DFT results

Li16Cu5Al11 [I-43m] was studied in r2SCAN, where its bulk modulus B_0 equals 55 GPa.
Within r2SCAN, Be3TiO5 [P21, no. 4] is found to have a bulk modulus B_0 of 159 GPa.
Within r2SCAN, Li3MgB6C6 [P312, no. 149] is found to have a bulk modulus B_0 of 147 GPa.
Within r2SCAN, Ga6GeAs4Te5 [Imm2, no. 44] is found to have a bulk modulus B_0 of 44 GPa.
LiAuGe2Cl6 [R-3, no. 148] was studied in r2SCAN, where its bulk modulus B_0 equals 12 GPa.
Within r2SCAN, Mg2Al7O [R-3m, no. 166] is found to have a bulk modulus B_0 of 88 GPa.
Within r2SCAN, monoclinic vanadium tetrasulphide is found to have a bulk modulus B_0 of 14 GPa.
PdIn [P63/mmc, no. 194] was studied in r2SCAN+rVV10, where its bulk modulus B_0 equals 109 GPa.
Within r2SCAN, Sc2Cu2In [P4/mbm, no. 127] is found to have a bulk modulus B_0 of 94 GPa.
Within r2SCAN, LiLa2Mg16 [R3m, no. 160] is found to have a bulk modulus B_0 of 38 GPa.
Within r2SCAN, Ca3Mn2P4 [C2/m] is found to have a bulk modulus B_0 of 62 GPa.
Within r2SCAN+rVV10, Y6Bi5Te7 [Pmm2] is found to have a bulk modulus B_0 of 62 GPa.
Co2InP [Pmmn] was studied in r2SCAN, where its bulk modulus B_0 equals 151 GPa.
Within r2SCAN+rVV10, Ba3Pt [P-3m1, no. 164] is found to have a bulk modulus B_0 of 14 GPa.
Mg4NiGe [P4/nbm, no. 125] was studied in PBEsol, where its bulk modulus B_0 equals 59 GPa.
MgAl2SiAs4 [Pmn21, no. 31] was studied in r2SCAN, where its bulk modulus B_0 equals 71 GPa.